Simulation summary

Calculations on ZnGaAlO4 (Imma) (-2.4% biaxial strain parallel to (001)) with DFT (PBEsol) yield a unit-cell edge length a of 5.636 angstrom, a lattice parameter b of 5.709 angstrom, a cell length c of 8.466 angstrom, a ρ_calc of 5.513 g/cm3, a mean nearest-neighbour distance of 1.927 angstrom and a minimum distance from Ga to its nearest neighbors of 1.957 angstrom.

Calculations on Y2CoZn4Pb4 (Pmm2) (-1% biaxial strain parallel to (010)) with DFT (PBE) yield a unit-cell edge length a of 4.393 angstrom, a lattice parameter b of 4.593 angstrom, a cell length c of 12.08 angstrom, a ρ_calc of 9.042 g/cm3, a mean nearest-neighbour distance of 2.876 angstrom and a minimum distance from Pb to its nearest neighbors of 2.722 angstrom.

With DFT (PBEsol), we obtain for defect chalcopyrite CdAl2S4 (I-4) a unit-cell edge length a of 5.524 angstrom, a cell length c of 10.14 angstrom, a ρ_calc of 3.160 g/cm3, a mean nearest-neighbour distance of 2.299 angstrom, a minimum distance from S to its nearest neighbors of 2.261 angstrom and a distance from sulfur to the furthest atom in its first coordination sphere of 2.525 angstrom. Experiment gives CdAl2S4 (I-4) a = 5.564, c = 10.32 Å (thiogallate) and a density of 3.06 g/cm³ (thiogallate).

With DFT (PBEsol), we obtain for Na4AgAlSn2 (C2/m) a unit-cell edge length a of 7.841 angstrom, a lattice parameter b of 9.545 angstrom, a cell length c of 5.554 angstrom, a ρ_calc of 3.712 g/cm3, a mean nearest-neighbour distance of 2.961 angstrom and an interaxial angle β in the conventional cell of 92.18 degrees.

With PBE+U, we obtain for EuOs2Si2 (Fddd) a unit-cell edge length a of 6.051 angstrom, a lattice parameter b of 10.19 angstrom and a cell length c of 12.68 angstrom.

With DFT (PBEsol), we obtain for LaPrZn6Si4 (P6/mmm) a unit-cell edge length a of 5.460 angstrom, a cell length c of 8.026 angstrom, a ρ_calc of 6.287 g/cm3, a mean nearest-neighbour distance of 2.648 angstrom, a minimum distance from Zn to its nearest neighbors of 2.543 angstrom and a distance from zinc to the furthest atom in its first coordination sphere of 2.730 angstrom.

With DFT (PBE), we obtain for Ta2NbC3 (P-3m1) a unit-cell edge length a of 3.168 angstrom, a cell length c of 7.755 angstrom, a ρ_calc of 12.10 g/cm3 and a mean nearest-neighbour distance of 2.232 angstrom.

With DFT (PBE), we obtain for an isolated sheet of SnPS3 a unit-cell edge length a of 6.662 angstrom, a mean nearest-neighbour distance of 2.225 angstrom and a vertical height h between the lowest and highest atoms of 3.389 angstrom.

Calculations on InAlO3 (Imma) (at a pressure of 9 GPa) with DFT-LDA yield a unit-cell edge length a of 5.135 angstrom, a lattice parameter b of 7.290 angstrom, a cell length c of 4.975 angstrom, a ρ_calc of 6.769 g/cm3, a mean nearest-neighbour distance of 1.896 angstrom and an average distance from the In site to its 12 nearest neighbors of 2.573 angstrom.

With r2SCAN meta-GGA, we obtain for CdHgSe2 (P3m1) (-1% biaxial strain parallel to (0001)) a unit-cell edge length a of 4.319 angstrom, a cell length c of 7.180 angstrom, a ρ_calc of 6.741 g/cm3, a mean nearest-neighbour distance of 2.657 angstrom, a minimum distance from Se to its nearest neighbors of 2.649 angstrom and a distance from selenium to the furthest atom in its first coordination sphere of 2.675 angstrom.

With DFT (PBEsol), we obtain for Pb4S2SeTe (Cmmm) (uniaxial strain ε = +2% along [010]) a unit-cell edge length a of 8.623 angstrom, a lattice parameter b of 12.45 angstrom, a cell length c of 4.302 angstrom, a ρ_calc of 7.904 g/cm3, a mean nearest-neighbour distance of 3.029 angstrom and a minimum distance from Se to its nearest neighbors of 2.977 angstrom.

With r2SCAN meta-GGA, we obtain for Rb2TaNbO6 (Pmm2) a unit-cell edge length a of 4.006 angstrom, a lattice parameter b of 5.802 angstrom, a cell length c of 5.827 angstrom, a ρ_calc of 6.631 g/cm3, a mean nearest-neighbour distance of 2.095 angstrom and a minimum distance from Nb to its nearest neighbors of 1.879 angstrom.

Calculations on Pd4GeSi3 (Pm) (+3.6% biaxial strain parallel to (001)) with DFT (PBEsol) yield a unit-cell edge length a of 5.846 angstrom, a lattice parameter b of 3.561 angstrom, a cell length c of 5.919 angstrom, a ρ_calc of 7.849 g/cm3, a mean nearest-neighbour distance of 2.463 angstrom and a minimum distance from Ge to its nearest neighbors of 2.523 angstrom.

Calculations on CdZrO2Br2 (P4mm) with PBE+D3(BJ) yield a unit-cell edge length a of 3.681 angstrom, a cell length c of 8.421 angstrom, a ρ_calc of 5.754 g/cm3 and a mean nearest-neighbour distance of 2.436 angstrom.

Calculations on orthorhombic LaLuO3 with DFT (PBEsol) yield a unit-cell edge length a of 5.981 angstrom, a lattice parameter b of 8.329 angstrom, a cell length c of 5.784 angstrom, a ρ_calc of 8.342 g/cm3 and a mean nearest-neighbour distance of 2.229 angstrom.

With DFT (PBE), we obtain for InGa2AlO6 (Cm) a unit-cell edge length a of 12.52 angstrom, a lattice parameter b of 3.130 angstrom, a cell length c of 6.068 angstrom, a ρ_calc of 5.421 g/cm3, a mean nearest-neighbour distance of 1.898 angstrom and an interaxial angle β in the conventional cell of 103.7 degrees.

With DFT (PBEsol), we obtain for SrBaRhO4 (I4mm) a unit-cell edge length a of 3.929 angstrom, a cell length c of 12.93 angstrom, a ρ_calc of 6.522 g/cm3, a mean nearest-neighbour distance of 2.156 angstrom, a minimum distance from Sr to its nearest neighbors of 2.557 angstrom and a distance from strontium to the furthest atom in its first coordination sphere of 2.784 angstrom.

Calculations on Mn2CoAuP2 (Pmn21) with DFT (PBE) yield a unit-cell edge length a of 3.730 angstrom, a lattice parameter b of 6.218 angstrom, a cell length c of 7.142 angstrom, a ρ_calc of 8.576 g/cm3 and a mean nearest-neighbour distance of 2.343 angstrom.

With DFT (PBE), we obtain for In3PAsSb (Cm) (-1.2% biaxial strain in the (001) plane) a unit-cell edge length a of 14.48 angstrom, a lattice parameter b of 4.376 angstrom, a cell length c of 12.62 angstrom, a ρ_calc of 5.240 g/cm3, a mean nearest-neighbour distance of 2.648 angstrom and a minimum distance from P to its nearest neighbors of 2.576 angstrom.

With DFT (PBEsol), we obtain for Ba2TiRuO6 (Fm-3m) a unit-cell edge length a of 7.937 angstrom, a ρ_calc of 6.903 g/cm3 and a mean nearest-neighbour distance of 2.143 angstrom.

Calculations on BaPtAs (P213) with DFT (PBEsol) yield a unit-cell edge length a of 6.718 angstrom, a ρ_calc of 8.925 g/cm3 and a mean nearest-neighbour distance of 2.721 angstrom. As measured, it has a = 6.716 Å (SrSi2-type derivative).

With DFT (PBEsol), we obtain for Fe4SnGe7 (Amm2) a unit-cell edge length a of 4.930 angstrom, a lattice parameter b of 8.398 angstrom, a cell length c of 8.318 angstrom, a ρ_calc of 8.202 g/cm3, a mean nearest-neighbour distance of 2.501 angstrom and a minimum distance from Sn to its nearest neighbors of 2.616 angstrom.

Calculations on Fe4Ni (R-3m) with DFT (PBE) yield a unit-cell edge length a of 2.531 angstrom, a cell length c of 31.72 angstrom, a ρ_calc of 7.988 g/cm3, a mean nearest-neighbour distance of 2.524 angstrom, a minimum distance from Ni to its nearest neighbors of 2.520 angstrom and a distance from nickel to the furthest atom in its first coordination sphere of 2.531 angstrom.

Calculations on cubic TlI with DFT (PBE) yield a unit-cell edge length a of 4.279 angstrom, a ρ_calc of 7.023 g/cm3 and a mean nearest-neighbour distance of 3.705 angstrom. In experiments on it, a = 4.2 Å (CsCl type, 298 K) and the density is 7.45 g/cm³ (cubic, calculated from crystal structure).

Calculations on Cd4Se3Te (P3m1) (-2.4% biaxial strain parallel to (0001)) with DFT (PBE) yield a unit-cell edge length a of 4.354 angstrom, a cell length c of 14.88 angstrom, a ρ_calc of 5.536 g/cm3, a mean nearest-neighbour distance of 2.689 angstrom, a minimum distance from Se to its nearest neighbors of 2.664 angstrom and a distance from selenium to the furthest atom in its first coordination sphere of 2.686 angstrom.

Calculations on NaTlZn2Cl6 (Pmm2) (at a pressure of 5 GPa) with DFT (PBEsol) yield a unit-cell edge length a of 4.696 angstrom, a lattice parameter b of 9.384 angstrom, a cell length c of 4.711 angstrom, a ρ_calc of 4.566 g/cm3, a mean nearest-neighbour distance of 2.497 angstrom and an average distance from the Cl site to its 2 nearest neighbors of 2.351 angstrom.

With DFT (PBEsol), we obtain for Hg4Zn4S3Te5 (P3m1) a unit-cell edge length a of 4.258 angstrom, a cell length c of 28.25 angstrom, a ρ_calc of 6.729 g/cm3, a mean nearest-neighbour distance of 2.557 angstrom, a minimum distance from Hg to its nearest neighbors of 2.514 angstrom and a distance from mercury to the furthest atom in its first coordination sphere of 2.801 angstrom.

Calculations on KScTi2O6 (I-42m) (at a pressure of 12 GPa) with DFT (PBEsol) yield a unit-cell edge length a of 5.169 angstrom, a cell length c of 7.714 angstrom, a ρ_calc of 4.444 g/cm3, a mean nearest-neighbour distance of 2.005 angstrom, a minimum distance from O to its nearest neighbors of 1.922 angstrom and a distance from oxygen to the furthest atom in its first coordination sphere of 2.100 angstrom.

Calculations on In2Ga2SeTe3 (Pmm2) (at 1.5 GPa) with DFT (PBEsol) yield a unit-cell edge length a of 4.113 angstrom, a lattice parameter b of 5.903 angstrom, a cell length c of 8.291 angstrom, a ρ_calc of 6.854 g/cm3, a mean nearest-neighbour distance of 2.855 angstrom and a minimum distance from Ga to its nearest neighbors of 2.771 angstrom.

With DFT (PBEsol), we obtain for Sn2GeSiO8 (I-4) (+0.8% biaxial strain parallel to (110)) a unit-cell edge length a of 4.758 angstrom, a cell length c of 10.78 angstrom, a ρ_calc of 6.343 g/cm3, a mean nearest-neighbour distance of 1.786 angstrom, a minimum distance from Sn to its nearest neighbors of 2.058 angstrom and a distance from tin to the furthest atom in its first coordination sphere of 2.284 angstrom.

Calculations on NiPtSi2 (P21) (at 12 GPa) with DFT (PBEsol) yield a unit-cell edge length a of 4.261 angstrom, a lattice parameter b of 4.952 angstrom, a cell length c of 4.642 angstrom, a ρ_calc of 10.51 g/cm3, a mean nearest-neighbour distance of 2.303 angstrom and an average distance from the Pt site to its 13 nearest neighbors of 2.690 angstrom.

With DFT (PBEsol), we obtain for Li2SnWO6 (P4/m) (at a pressure of 2.5 GPa) a unit-cell edge length a of 5.341 angstrom, a cell length c of 3.875 angstrom, a ρ_calc of 6.194 g/cm3, a mean nearest-neighbour distance of 1.993 angstrom, a minimum distance from W to its nearest neighbors of 1.889 angstrom and a distance from tungsten to the furthest atom in its first coordination sphere of 1.938 angstrom.